{"compound": "tetragonal Fe4RuAl5", "space_group": "P4/mmm", "method": "r2SCAN", "first-neighbor distance r(Fe–Al) [angstrom]": 2.49, "first-neighbor distance r(Ru–Al) [angstrom]": 2.57}
{"compound": "orthorhombic Fr2ScTe3", "space_group": "Cmcm", "method": "r²SCAN+rVV10", "first-neighbor distance r(Sc–Te) [angstrom]": 2.70, "first-neighbor distance r(Fr–Te) [angstrom]": 3.94}
{"compound": "tetragonal Ba5Sr4In4", "space_group": "I4/m", "method": "r2SCAN", "first-neighbor distance r(Ba–In) [angstrom]": 3.56, "first-neighbor distance r(Sr–In) [angstrom]": 3.59}
{"compound": "monoclinic ordered Ge0.5Si0.5", "space_group": "C2/m", "method": "r2SCAN", "shortest Si–Si bond length [angstrom]": 2.32, "first-neighbor distance r(Ge–Si) [angstrom]": 2.37}
{"compound": "cubic ordered Ba0.5Sr0.5Ag", "space_group": "Fm-3m", "method": "r2SCAN", "first-neighbor distance r(Ba–Ag) [angstrom]": 3.46, "first-neighbor distance r(Sr–Ag) [angstrom]": 3.46}
{"compound": "Y5Co2Sb", "space_group": "Fmmm", "method": "r2SCAN", "shortest Co–Co bond length [angstrom]": 2.29, "first-neighbor distance r(Y–Co) [angstrom]": 2.83, "first-neighbor distance r(Y–Sb) [angstrom]": 3.22}
{"compound": "monoclinic La3Co3Au", "space_group": "P2_1/m", "method": "r2SCAN", "shortest Co–Co bond length [angstrom]": 2.39, "first-neighbor distance r(La–Co) [angstrom]": 2.88, "first-neighbor distance r(La–Au) [angstrom]": 3.18}
{"compound": "monoclinic Cu2PdF6", "space_group": "C2/c", "method": "r²SCAN+U", "first-neighbor distance r(Cu–F) [angstrom]": 1.88, "first-neighbor distance r(Pd–F) [angstrom]": 1.97}
{"compound": "Rb2Cu2ZrSe4", "space_group": "C2/m", "method": "r²SCAN+rVV10", "first-neighbor distance r(Cu–Se) [angstrom]": 2.43, "first-neighbor distance r(Zr–Se) [angstrom]": 2.72, "first-neighbor distance r(Rb–Se) [angstrom]": 3.35}
{"compound": "rhombohedral Li2AgLaBr6", "space_group": "R3", "method": "r²SCAN+rVV10", "first-neighbor distance r(Li–Br) [angstrom]": 2.65, "first-neighbor distance r(Ag–Br) [angstrom]": 2.77, "first-neighbor distance r(La–Br) [angstrom]": 2.91}
{"compound": "tetragonal Sr2Pt4Ge3As", "space_group": "P-4m2", "method": "r2SCAN", "first-neighbor distance r(Pt–Ge) [angstrom]": 2.52, "first-neighbor distance r(Pt–As) [angstrom]": 2.54, "first-neighbor distance r(Sr–Ge) [angstrom]": 3.30}
{"compound": "UPu2HfN4", "space_group": "P2/m", "method": "r2SCAN", "first-neighbor distance r(Hf–N) [angstrom]": 2.24, "first-neighbor distance r(U–N) [angstrom]": 2.31, "first-neighbor distance r(Pu–N) [angstrom]": 2.51}